First-principles data

- cristobalite-like GeSe2 (I-42d), interstitial N: r²SCAN+rVV10 (remark: the spin is unsure; a lower state may be missing) number of unpaired electrons per defect of charge +1 0.0, number of unpaired electrons per defect of charge 0 1, number of unpaired electrons per defect of charge -1 0.0, on-site magnetic moment of N in the 0 charge state, integrated over the PAW sphere 0.15 μ_B
- silicon vacancy (V_Si) in the vicinity of the Si(001)-HfSiO4 interface, in Si, 8.6 Å from interface 1 (upper Si(001) face in contact with HfSiO4), site coordinated by 4 Si: DFT-r2SCAN (remark: one site in one model; the same calculation in HSE06 missed its lab check) thermodynamic transition level ε(+1/0) relative to the Si valence band maximum 0.05 eV
- polar orthorhombic (Pca21) ZrO2, (011) film at 0% biaxial strain, uniform polarization reversal through the tetragonal structure: r²SCAN+rVV10 mean anion displacement relative to the cations 0.576 angstrom, average dynamical charge per anion along the switching path -1.97 e
- gaseous SbH2(OtBu), name: (tert-butoxo)dihydridoantimony: G0W0@ωB97X-D3(BJ)//ωB97X-D3(BJ) binding energy of occupied level 1 counted down from the HOMO, degenerate levels counted once 9.6 eV
- Si(111), with one H on each top Si atom, reaction Si-H* + SiH(NMe2)3 → Si-SiH(NMe2)2* + HNMe2 (ligand exchange on a hydrogen-ended surface), 1.15 nm² cell: r²SCAN+rVV10 (remark: the saddle covers only part of the step) change in the supercell dipole moment along the outward surface normal from the pre-reaction surface to the TS 0.64 e Å, Hirshfeld charge on the reacting H atom in the transition state 0.09 e, Hirshfeld charge on the reacting N atom in the transition state -0.08 e
- (101) surface of α-cristobalite SiO2 with 4.9 Q³ silanols/nm², band of the O-H stretch of weakly hydrogen-bonded OH bonded to Si (the higher in wavenumber of 2 such; one mode per cell) at the reacting site after the step O-SiMe3* + ZnEt2 → O-ZnEt* + SiMe3Et (earlier: SiMe3(NMe2) binds at O-H and loses NMe2 as HNMe2), 1.6 nm² surface cell: DFT-PBEsol (remark: the product may have lower forms) average length of the stretching bonds 0.980 angstrom
- SiH2Cl2 on CH3-covered C54 TiSi2(111) (Si-terminated, initially 10.3 CH3/nm²), supercell area of 1.36 nm²: r²SCAN+rVV10//rev-vdW-DF2 (remark: the same calculation in rev-vdW-DF2 missed its lab check on clean surfaces; the surface itself rearranges; the layer rearranges into a lower form than its reference; an adsorbed state may be short-lived; the layer has a lower arrangement that the search missed; may include a further rebuilding of the surface) ΔE_ads (negative for stable adsorption) -0.29 eV
- bare Si0.5Ge0.5(100), with buckled dimers (p(2×2)), Si atom (in Cl5Si2; bonded to 2 Cl and Si, and to Ge of the surface) of reacted Si2Cl6 (split into Cl5Si2 (on Ge) and Cl (on Si)), coverage 0.82 per nm²: PBEsol ΔSCF on r²SCAN+rVV10 geometries (remark: its lab check passed, but had no case like this; one random arrangement of the alloy; other products may be lower) Si 2p3/2 binding energy (referenced to the vacuum level of the adsorbate-free surface, calibrated to one measured line) 106.54 eV, Si 2p3/2 binding energy shift relative to the substrate peak 2.25 eV
- anatase TiO2 with 1 Dy for Ti and 1 interstitial H in 16 formula units, lowest arrangement found, stress-free, space group P1, the ideal anatase cell's axes a ≤ b: DFT (LDA) (remark: not checked against measurements; functionals disagree on whether it's polar; the cell is polar, so this may be a frozen ferroelectric's response; includes local shifts around the defects) ionic polarization P_ion (nominal charges) 1.3 μC/cm²
- CuAu-I ordered InGaAs2 (P-4m2), S on As's site next to interstitial H, In and Ga in alternate (001) planes (the real alloy is mostly random), charge 0, atom: In with 1 S at 2.57 Å and 3 As at 2.61 to 2.63 Å, 2.6 Å from the defect: HSE06 ΔSCF on r²SCAN geometries (remark: such values missed their lab check, which had only other elements; one k-point can split like atoms by about 0.3 eV) E_B(In 3d) − E_B(In 3d, perfect crystal) 0.29 eV
- O vacancy near the Al2O3/In-terminated InP(001) interface, 0.7 Å into the amorphous Al2O3 from interface 2, the lower cation-terminated (001) face of InP against Al2O3, at a site bonded to 2 Al + 1 In: DFT-HSE06 (remark: one site in one model) net magnetic moment (spin only) in charge state +1 1 μ_B, minimum cross-vacancy Al-In distance, q = +1 3.10 angstrom, peak single-atom spin from Hirshfeld population analysis, on Al, in the +1 charge state 0.28 μ_B
- 2H-MoTe2 (P63/mmc) with Tc on 4.17% of the Mo sites (5.4×10²⁰ cm⁻³), bulk layered crystal, periodic array of neutral dopants, at the undoped r2SCAN+rVV10 lattice, site symmetry mm2, no spin-orbit coupling: TASK on r²SCAN+rVV10 geometries (remark: not checked against measurements; another form is close in energy, and other methods may prefer it) Tc contribution to the conduction band minimum 7.9 %, conduction band edge spin splitting (minority minus majority) 0.045 eV
- amorphous-phase InGaZnO4, O atom (bonded to 1 In, 2 Ga and 1 Zn; 2.59 Å from the defect) at an O vacancy holding one H (charge -1; as H on metal; the missing O was bonded to 2 Ga and 1 Zn; nearest metals Ga at 1.5 Å, Ga at 1.5 Å, Zn at 2.0 Å, Zn at 3.8 Å and In at 3.8 Å): DFT-r2SCAN (remark: not checked against measurements; a learned potential made the glass; metals trap two of the electrons, and in HSE06 such forms are almost never as stable as charge +1; without the cell's charged background, about 0.2 eV higher per unit of positive charge; with the core hole its sign may differ) O 1s binding energy shift in the initial-state approximation, relative to the O mean in the pristine film 0.16 eV, initial-state oxygen 1s core-electron binding energy minus that of the same atom without the defect -0.17 eV
- COOH on Si-terminated HfSi(210) (b < c < a setting): RPBE//rev-vdW-DF2 (remark: the same calculation in rev-vdW-DF2 missed its lab check) E_form (ref. H2O(g), CH4(g), H2(g)) 2.08 eV
- cubic gallium antimonide, H–vacancy defect pair (H_i–Vac_Ga), most favourable atomic arrangement for each defect charge: DD-r²SCAN (remark: not checked against measurements) lowest principal value of the defect elastic dipole, q = -1, Fermi energy at the valence-band maximum (expansion positive) -7.7 eV, middle eigenvalue of the elastic dipole tensor, charge state -1, E_F at the valence band maximum (positive for lattice expansion) -2.3 eV, largest eigenvalue of the defect force-dipole tensor at charge -1, with the Fermi level at the valence band edge (positive when the defect expands the lattice) -1.7 eV
- a-InGaZnO (In:Ga:Zn = 2:1:3), Zn atom (bonded to 4 O; to 5 O without the defect; 3.86 Å from the defect) at an O vacancy holding one H (charge -1; as H on metal; the missing O was bonded to 3 In and 1 Zn; nearest metals In at 2.0 Å, In at 2.1 Å, Zn at 2.4 Å, Zn at 3.2 Å and Zn at 3.2 Å): HSE06 on r²SCAN geometries (remark: such values missed their lab check; a learned potential made the glass; it may ionize in a larger cell; metals trap two of the electrons, and in HSE06 such forms are almost never as stable as charge +1; includes a lasting rearrangement of the glass) ⁶⁷Zn quadrupolar coupling constant C_Q 14.9 MHz
- free-standing (111) slab of polar orthorhombic (Pca21) ZrO2 with 6 cation layers, P ∥ c, 1 × (OH⁻ at +P, H⁺ at −P), 2 Gd_Zr + 1 V_O per 46 Å² cell, dopants in the +P surface cation layer: r²SCAN+rVV10 (remark: not checked against measurements; includes a lasting rearrangement of the host) avg. effective CN of Gd 6.1, average Gd bond length 2.323 angstrom, avg. Gd partial charge (Bader) 2.13 e, nearest-neighbor Gd–Gd distance 3.54 angstrom, nearest oxygen vacancy–gadolinium distance 3.45 angstrom, average change in host bond vectors far from the dopant sites 0.00 angstrom
- the reaction acac* + HCOOH* → Hacac* + HCOO* on Rh(100), Hacac: acetylacetone (enol), acac: acetylacetonate: harmonic transition-state theory on RPBE//rev-vdW-DF2 log10 of the site-normalized backward rate constant in s⁻¹ at unit coverages, 300 °C 9.5
- surface obtained by adding 3.6 O atoms per nm² to bare Al(111), recoil ejection of O from the surface, PKA: outermost O with 3 O–Al bonds to the surface, direction: outward normal, cell: 0.83 nm², temperature: 0 K: PBEsol on r²SCAN geometries (remark: the same calculation in r2SCAN missed its lab check on differences between elements' cohesive energies) unrelaxed removal energy of neutral O (all atoms fixed) 8.23 eV
- the gas-phase dissociative ionization e⁻ + MnCp(CO)2(PF3) → Mn(CO)2(PF3)⁺ + Cp + 2 e⁻: r²SCAN-D4//ωB97X-D3(BJ) (remark: not checked against measurements; the double hybrid and the other functionals disagree) E_th (thermochemical, 0 K) 12.14 eV
- Cr/1T-SnS2 monolayer (single adatom): r²SCAN+rVV10 distance to the closest S atom at the energetically most favorable site 2.32 angstrom, Δz from the clean surface's topmost atom, at the most stable binding site 0.34 angstrom, q_Bader at the most stable adsorption site 1.05 e, abs(m_s) of the adatom from Hirshfeld partitioning, lowest-energy adsorption site 3.47 μ_B
- interstitial N near the interface of amorphous Al2O3 on amorphous InGaZnO4, 1.1 Å into the amorphous InGaZnO4 from interface 1, bonded to 1 Ga + 2 O at charge +3, bonded to 1 Al + 1 Ga + 1 O + 1 Zn at charge -1: HISS (remark: one site in one model; a metastable level in HSE06; the same calculation in HSE06 missed its lab check) (+2/+1) charge transition level above the VBM of amorphous InGaZnO4 2.30 eV
- wurtzite aluminum nitride (P63mc), vacancy–Sc defect pair (VN–ScAl), charge 0, spin 1/2, about Cs symmetry, nucleus: N with 4 Al at 1.88 to 1.90 Å, 4.23 Å from the atom with the most spin, mean of 2 alike: PBEsol on HSE06 geometries ¹⁴N Fermi contact hyperfine constant 3.68 MHz, axial part b of the ¹⁴N hyperfine interaction (A∥ = a_iso + 2b) 0.53 MHz, ¹⁴N nuclear quadrupole coupling constant 0.25 MHz, net spin within the atom's Voronoi cell 0.011 electrons
- Re (rhenium) (P63/mmc), osmium impurity atoms dissolved: optB86b-vdW on r²SCAN geometries (remark: the same calculation in r2SCAN missed its lab check on differences between solutes) equilibrium activation energy for diffusion by the vacancy mechanism, relative to its most stable site 5.51 eV
- shorted metal-ferroelectric-metal structure of Pca2_1 HfO2(111) with Ru(0001) as top and bottom electrodes, 6 cation planes thick, hcp Ru strained to fit the film, abrupt single-domain model, polarization counted from cubic fluorite, with 1/2 O removed and 1/2 F added for each outermost cation at its top interface, polarized away from the top interface: TASK on r²SCAN+rVV10 geometries (remark: not checked against measurements) out-of-plane E-field in the film (negative if depolarizing) 3.5 MV/cm
- a vacancy of B beside O on N's site in free-standing monolayer h-BN: dielectric-dependent range-separated hybrid r²SCAN (remark: the conduction band edge is a weakly bound state; an unsure charge correction; such values missed their lab check) charge-state transition level (1-/2-) under the CBM 0.21 eV
- interstitial Ti in organosilicate glass (SiCOH) with CH2 making up a quarter of the inter-silicon bridges, net charge 0, mean of per-cell minimum-energy sites: DD-PBE0 on r²SCAN geometries (remark: not checked against measurements; the glass is a bond-switching model) solution energy relative to an isolated Ti atom -2.17 eV
- CH2CHCC adsorbed on Si/Ti-terminated Ti5Si3(0001): r²SCAN+rVV10//rev-vdW-DF2 (remark: the same calculation in rev-vdW-DF2 missed its lab check; run without spin, with rev-vdW-DF2's change with spin added; the program warned about an electronic state) formation energy (reference species: CH4(g), H2(g)) 3.66 eV
- amorphous AlF3, ligand transfer F* + B(CH3)3 → CH3* + BF(CH3)2, which hands CH3 to a top Al atom (originally bonded to 5 F), 1.39 nm² cell: r²SCAN+rVV10 (remark: one site of one small amorphous model) Bader charge of the reacting Al at the TS 2.60 e, Bader charge of the reacting F at the TS -0.90 e, Bader charge of the reacting B at the TS 2.14 e, Bader charge of the reacting C at the TS -0.70 e
- adsorbed SiH4 on Si-terminated Mo3Si(110) carrying 17.7 pre-adsorbed F per nm², supercell area of 1.35 nm²: r²SCAN+rVV10//rev-vdW-DF2 (remark: the same calculation in rev-vdW-DF2 missed its lab check on clean surfaces; the surface itself rearranges; it may split as it lands; it binds differently on the clean surface) change in adsorption energy relative to the clean surface (positive = weaker binding) 1.33 eV
- reaction Al(C2H5)2(Cp)* → Al(C2H5)(Cp)* + C2H5* on Al-terminated Ni2Al3(10-11): harmonic transition-state theory on rev-vdW-DF2 (remark: this method missed its lab check on barriers; no saddle was found on the path) reactive sticking coefficient at 300 °C (log10) 0.0
- adsorbate-free Co (0001) facet, C atom (bonded to H and 2 C, and to Co of the surface; one of 2 alike) of intact adsorbed Mo(C6H6)2, 1.19 nm⁻² coverage: RPBE ΔSCF on r²SCAN+rVV10 geometries (remark: not checked against measurements; partly dissociated, with a bond stretched by over 18%) core-level C 1s binding-energy shift (relative to C bonded to H, 2 C and Mo in gaseous Mo(C6H6)2, after adding the adsorbate-free surface's work function) -1.30 eV